wurtzite CuI, cadmium substitutional on copper (CdCu), 1 in 18 | LAK | theoretical largest spacing between adjacent energy levels near the Fermi level: 0.951 eV | theoretical energy separation between the highest filled and lowest empty states: 0.470 eV [measured: undoped CuI (sphalerite, F-43m): band gap = 3.06 eV (298 K)]
Sc₂In₃AlN₆ (Pm, No. 6), gallium substitutional on indium (GaIn) (site 2 of 3), 1 in 6 | DFT (PBEsol) | theoretical largest spacing between adjacent energy levels near the Fermi level: 1.916 eV | theoretical energy separation between the highest filled and lowest empty states: 1.916 eV
As₄P₃Br₃, neutral missing arsenic atom (VAs) (next to 1 As and 4 Br) in a sheet, 30-atom cell | DFT (PBE) | theoretical largest spacing between adjacent energy levels near the Fermi level: 0.449 eV | theoretical energy separation between the highest filled and lowest empty states: 0.000 eV
Cs₄I₃Br (Im3̄m, No. 229) | HSE06 hybrid DFT | theoretical largest spacing between adjacent energy levels near the Fermi level: 4.768 eV | theoretical energy separation between the highest filled and lowest empty states: 4.768 eV
InGa₂P₃ (I4̄m2, No. 119), silicon substitutional on indium (SiIn), 1 in 5 | r2SCAN meta-GGA | theoretical largest spacing between adjacent energy levels near the Fermi level: 1.796 eV | theoretical energy separation between the highest filled and lowest empty states: 0.000 eV
Hf₂GeSiO₈ (I4̄m2, No. 119), neutral missing hafnium atom (VHf) (site 1 of 2), 36-atom cell | HSE06@PBE (remark: doubtful: the cell, or its vacuum, may be too small for this result) | theoretical largest spacing between adjacent energy levels near the Fermi level: 3.171 eV | theoretical energy separation between the highest filled and lowest empty states: 3.171 eV
chalcopyrite LiInTe₂ | HSE06 hybrid DFT | theoretical largest spacing between adjacent energy levels near the Fermi level: 2.216 eV | theoretical energy separation between the highest filled and lowest empty states: 2.216 eV [measured: band gap = 1.5 eV (tetragonal, direct)]
ScAlN2 (R-3m), S substituting for N, 1 in 14 | r2SCAN meta-GGA | theoretical largest spacing between adjacent energy levels near the Fermi level: 1.270 eV | theoretical energy separation between the highest filled and lowest empty states: 0.000 eV
HfZrTi₂O₈ (Imm2, No. 44) | r²SCAN+rVV10 | theoretical largest spacing between adjacent energy levels near the Fermi level: 2.661 eV | theoretical energy separation between the highest filled and lowest empty states: 2.661 eV
NaCl-type NaBr | HSE06@PBE | theoretical largest spacing between adjacent energy levels near the Fermi level: 5.154 eV | theoretical energy separation between the highest filled and lowest empty states: 5.154 eV [measured: band gap = 7.7 eV (single crystal)]
InGa₅PAs₅ (Cm, No. 8) | HSE06 hybrid DFT | theoretical largest spacing between adjacent energy levels near the Fermi level: 1.071 eV | theoretical energy separation between the highest filled and lowest empty states: 1.071 eV
BiSb₃Se₄Te₂, iodine substitutional on selenium (ISe) (site 4 of 4) in a sheet, 1 in 8 | HSE06 hybrid DFT | theoretical largest spacing between adjacent energy levels near the Fermi level: 1.039 eV | theoretical energy separation between the highest filled and lowest empty states: 0.000 eV
Ga₅AlP₆ (P3m1, No. 156) | r²SCAN+rVV10 | theoretical largest spacing between adjacent energy levels near the Fermi level: 1.690 eV | theoretical energy separation between the highest filled and lowest empty states: 1.690 eV
Ga2Al3Sb5 (Cm), Sn substituting for Sb (site 1 of 5), 1 in 15 | r2SCAN meta-GGA | theoretical largest spacing between adjacent energy levels near the Fermi level: 0.558 eV | theoretical energy separation between the highest filled and lowest empty states: 0.000 eV
GeBiSbTe₄, freestanding sheet | PBE0@PBE (remark: doubtful: the step to a band edge, which was taken from another method's bands, may not hold here) | theoretical largest spacing between adjacent energy levels near the Fermi level: 1.337 eV | theoretical energy separation between the highest filled and lowest empty states: 1.337 eV
Li₈S₃O (Pm3̄m, No. 221), arsenic substitutional on oxygen (AsO), 1 in 4 | DFT (PBEsol) | theoretical largest spacing between adjacent energy levels near the Fermi level: 2.096 eV | theoretical energy separation between the highest filled and lowest empty states: 0.000 eV
elpasolite Cs₂NaYF₆ (Fm3̄m, No. 225), neutral hydrogen at an interstitial site (Hᵢ), 30-atom cell | DFT-LDA | theoretical largest spacing between adjacent energy levels near the Fermi level: 6.121 eV | theoretical energy separation between the highest filled and lowest empty states: 0.000 eV
Ge3Si3N8 (P-6) | DFT (PBE) | theoretical largest spacing between adjacent energy levels near the Fermi level: 2.817 eV | theoretical energy separation between the highest filled and lowest empty states: 2.817 eV
CO2 (Ima2), P substituting for O (site 2 of 3), 4.17% P | HSE06@PBE | theoretical largest spacing between adjacent energy levels near the Fermi level: 3.117 eV | theoretical energy separation between the highest filled and lowest empty states: 2.877 eV | net magnetic moment of the simulation cell (spin only): 1 μB | highest spin magnetic moment among all atomic sites: 0.354 μB
monoclinic In₂Ge₂O₇, neutral missing oxygen atom (VO) (site 2 of 3), 33-atom cell | DFT (PBE) | theoretical largest spacing between adjacent energy levels near the Fermi level: 1.908 eV | theoretical energy separation between the highest filled and lowest empty states: 1.908 eV [measured: undoped In2Ge2O7 (C2/m): band gap = 4.43 eV]
InAl₃O₆ (R3, No. 146), neutral missing aluminum atom (VAl) (site 1 of 3), 40-atom cell | DFT (PBEsol) | theoretical largest spacing between adjacent energy levels near the Fermi level: 3.359 eV | theoretical energy separation between the highest filled and lowest empty states: 0.000 eV
WSSe, neutral S vacancy in a sheet, 36-atom cell | HSE06@PBE | theoretical largest spacing between adjacent energy levels near the Fermi level: 1.762 eV | theoretical energy separation between the highest filled and lowest empty states: 1.762 eV
rutile SnO₂, neutral missing tin atom (VSn), 24-atom cell | PBE+D3 | theoretical largest spacing between adjacent energy levels near the Fermi level: 0.941 eV | theoretical energy separation between the highest filled and lowest empty states: 0.000 eV [measured: undoped SnO2 (P42/mnm): band gap = 3.6 eV (bulk)]
zinc-blende CdTe, mercury substitutional on cadmium (HgCd), 1 in 16 | PBEsol+D3 | theoretical largest spacing between adjacent energy levels near the Fermi level: 0.460 eV | theoretical energy separation between the highest filled and lowest empty states: 0.460 eV [measured: undoped CdTe (zincblende, F-43m): band gap = 1.4 eV]